DFT results

compound & case & functional & remark & result \\
\hline
In-Ga-Zn oxide (amorphous, 1:4:1 metal atomic ratio) & O atom (bonded to 1 In, 1 Ga and 1 Zn at 1.86 to 2.06 Å), quenched, defect-free, sample ID 7 & LAK on r²SCAN geometries & such values missed their lab check; a learned potential made the glass; the sign means little, as η is near 1 & electric quadrupole coupling constant C_Q of the O-17 nucleus -3.65 MHz \\
In-Ga-Zn oxide (amorphous, 1:2:1 metal atomic ratio) & O atom (bonded to 1 In and 2 Ga; 2.84 Å from the defect) at an O vacancy with one H 3.9 Å away (charge -1; as H on metal; the missing O was bonded to 1 In, 2 Ga and 1 Zn; the metals nearest to the vacant site are Ga at 1.8 Å, In at 2.0 Å, In at 2.2 Å, Zn at 2.5 Å and In at 3.2 Å) & HSE06 on r²SCAN geometries & such values missed their lab check; a learned potential made the glass; the structure isn't a minimum in HSE06; metals trap two of the electrons, and in HSE06 such forms are almost never as stable as charge +1 & electric quadrupole coupling constant C_Q of the O-17 nucleus 5.11 MHz \\
amorphous form of Ga2O3 & O atom (bonded to 3 Ga; 3.23 Å from the defect) (the lower in coupling of 2 such) at interstitial H (charge -1; as a hydroxyl; nearest metals Ga at 2.4 Å, Ga at 2.6 Å, Ga at 2.6 Å, Ga at 2.7 Å and Ga at 2.8 Å) & HSE06 on r²SCAN geometries & such values missed their lab check; a learned potential made the glass; metals trap two of the electrons; includes a lasting rearrangement of the glass & electric quadrupole coupling constant C_Q of the O-17 nucleus 6.17 MHz \\
In-Ga-Zn oxide (amorphous, 2:3:1 metal atomic ratio) & O atom (bonded to 2 In and 1 Ga at 1.84 to 2.10 Å), quenched, defect-free, sample ID 7 & r²SCAN with semicore states & such values missed their lab check; a learned potential made the glass & electric quadrupole coupling constant C_Q of the O-17 nucleus 3.97 MHz \\
indium gallium oxide (amorphous, 1 In per 2 Ga) & O atom (bonded to 2 In and 2 Ga at 1.91 to 2.58 Å), quenched, defect-free, sample ID 4 & LAK on r²SCAN geometries & such values missed their lab check; a learned potential made the glass & electric quadrupole coupling constant C_Q of the O-17 nucleus 2.87 MHz \\
amorphous In-Zn oxide (In:Zn = 2:1) & O atom (bonded to 2 In and 1 Zn; 3.30 Å from the defect) at an O vacancy (charge 0; the missing O was bonded to 3 In and 1 Zn; nearest metals In at 1.6 Å, In at 2.1 Å, In at 2.4 Å, Zn at 2.7 Å and In at 3.7 Å) & LAK on r²SCAN geometries & such values missed their lab check; a learned potential made the glass; it may ionize in a larger cell & electric quadrupole coupling constant C_Q of the O-17 nucleus 4.62 MHz \\
indium zinc oxide (amorphous, 1 In per 2 Zn) & O atom (bonded to 1 In and 3 Zn; 2.73 Å from the defect) at interstitial H (charge -1; as a hydroxyl; nearest metals Zn at 2.4 Å, In at 2.5 Å, Zn at 2.6 Å, In at 2.7 Å and Zn at 2.7 Å) & DFT-r2SCAN & such values missed their lab check; a learned potential made the glass; it may ionize in a larger cell; metals trap two of the electrons, and in HSE06 such forms are almost never as stable as charge +1 & electric quadrupole coupling constant C_Q of the O-17 nucleus 0.84 MHz; electric field gradient asymmetry parameter 0.74 \\
amorphous Ga-Zn oxide (Ga:Zn = 5:1) & O atom (bonded to 2 Ga and 1 Zn; 2.54 Å from the defect) at an O vacancy holding one H (charge -1; as H on metal; the missing O was bonded to 2 Ga and 1 Zn; nearest metals Ga at 1.6 Å, Ga at 1.6 Å, Zn at 2.3 Å, Ga at 2.9 Å and Ga at 3.1 Å) & LAK on r²SCAN geometries & such values missed their lab check; a learned potential made the glass; metals trap two of the electrons & electric quadrupole coupling constant C_Q of the O-17 nucleus 4.58 MHz \\
indium zinc oxide (amorphous, 1 In per 5 Zn) & O atom (bonded to 1 In and 3 Zn; 2.28 Å from the defect) at interstitial H (charge +1; as a hydroxyl; nearest metals Zn at 2.4 Å, Zn at 2.4 Å, Zn at 2.5 Å, Zn at 2.8 Å and Zn at 2.8 Å) & DFT-r2SCAN & such values missed their lab check; a learned potential made the glass & electric quadrupole coupling constant C_Q of the O-17 nucleus -2.84 MHz; electric field gradient asymmetry parameter 0.24 \\
In-Ga-Zn oxide (amorphous, 1:3:2 metal atomic ratio) & O atom (bonded to 1 In, 1 Ga and 2 Zn; 3.10 Å from the defect) at interstitial H (charge -1; as a hydroxyl; nearest metals Zn at 2.6 Å, Zn at 2.7 Å, Ga at 2.7 Å, In at 2.8 Å and Ga at 2.9 Å) & DFT-r2SCAN & such values missed their lab check; a learned potential made the glass; metals trap two of the electrons, and in HSE06 such forms are almost never as stable as charge +1; the sign means little, as η is near 1 & electric quadrupole coupling constant C_Q of the O-17 nucleus -2.21 MHz; electric field gradient asymmetry parameter 0.91 \\
amorphous In-Ga oxide (In:Ga = 3:1) & O atom (bonded to 3 In at 2.07 to 2.14 Å), defect-free, quenched sample 8 & r²SCAN with semicore states & such values missed their lab check; a learned potential made the glass & electric quadrupole coupling constant C_Q of the O-17 nucleus 4.04 MHz \\
In-Ga-Zn oxide (amorphous, 2:1:3 metal atomic ratio) & O atom (bonded to 3 In and 1 Zn at 1.94 to 2.44 Å), quenched, defect-free, sample ID 7 & r²SCAN with semicore states & such values missed their lab check; a learned potential made the glass & electric quadrupole coupling constant C_Q of the O-17 nucleus 4.24 MHz \\
In-Ga-Zn oxide (amorphous, 5:1:6 metal atomic ratio) & O atom (bonded to 3 In and 1 Zn; 2.92 Å from the defect) at an O vacancy holding one H (charge +1; as H on metal; the missing O was bonded to 3 In and 1 Zn; nearest metals Zn at 2.0 Å, In at 2.3 Å, In at 2.4 Å, In at 2.8 Å and In at 2.8 Å) & DFT-r2SCAN & such values missed their lab check; a learned potential made the glass & electric quadrupole coupling constant C_Q of the O-17 nucleus -2.34 MHz; electric field gradient asymmetry parameter 0.80 \\
In-Ga-Zn oxide (amorphous, 1:1:4 metal atomic ratio) & O atom (neighbours Zn at 1.95 Å (which has 4 O), Zn at 2.04 Å (3 O), Zn at 2.05 Å (4 O), In at 2.14 Å (5 O); 2.53 Å from the defect) at an O vacancy holding one H (charge +1; as H on metal; the missing O was bonded to 1 In and 3 Zn; nearest metals Zn at 1.8 Å, Zn at 1.8 Å, Zn at 2.0 Å, In at 2.4 Å and Ga at 3.6 Å) & LAK on r²SCAN geometries & such values missed their lab check; a learned potential made the glass & electric quadrupole coupling constant C_Q of the O-17 nucleus -2.16 MHz; electric field gradient asymmetry parameter 0.68 \\
In-Ga-Zn oxide (amorphous, 1:1:2 metal atomic ratio) & O atom (bonded to 2 In and 2 Zn; 3.86 Å from the defect) at interstitial H (charge -1; as a hydroxyl; nearest metals Zn at 2.4 Å, Zn at 2.5 Å, Zn at 2.6 Å, Zn at 2.7 Å and In at 2.8 Å) & HSE06 on r²SCAN geometries & such values missed their lab check; a learned potential made the glass; it may ionize in a larger cell; metals trap two of the electrons, and in HSE06 such forms are almost never as stable as charge +1 & electric quadrupole coupling constant C_Q of the O-17 nucleus -2.59 MHz \\
In-Ga-Zn oxide (amorphous, 10:1:1 metal atomic ratio) & O atom (bonded to 4 In; 2.61 Å from the defect) at interstitial H (charge +1; as a hydroxyl; nearest metals In at 2.5 Å, In at 2.6 Å, In at 2.6 Å, In at 2.8 Å and In at 3.1 Å) & HSE06 on r²SCAN geometries & such values missed their lab check; a learned potential made the glass; includes a lasting rearrangement of the glass & electric quadrupole coupling constant C_Q of the O-17 nucleus -3.68 MHz \\